| Compound | Space group | Case | Method | Result |
|---|---|---|---|---|
| Mg₂AsCl | P3m1, No. 156 | substitutional tellurium impurity at the chlorine site, at a (0001) biaxial strain of -1.2% (ordered structure's axes), site fraction 1/9 | GGA-PBEsol | length of lattice vector a 3.984 Å; c-axis lattice parameter 6.674 Å; average distance from the dopant site to its nearest neighbor 2.673 Å; lattice volume change on a per-atom basis 2.070 % |
| TaWN2 | P3m1 | under -1.2% of biaxial strain in the (0001) plane | GGA-PBEsol | length of lattice vector a 2.852 Å; c-axis lattice parameter 5.785 Å |
| FeCoPd2 | Pmmm | - | GGA-PBE | length of lattice vector a 2.687 Å; cell length b 3.768 Å; c-axis lattice parameter 5.388 Å |
| Cu₃InO₂ | R3̄m, No. 166 | substitutional zinc impurity at the indium site, 1 of 4 replaced | GGA-PBEsol | length of lattice vector a 5.720 Å; c-axis lattice parameter 9.401 Å; doped-site bond distance d_avg, averaged over the 2 nearest neighbours 1.983 Å; lattice volume change on a per-atom basis -4.232 % |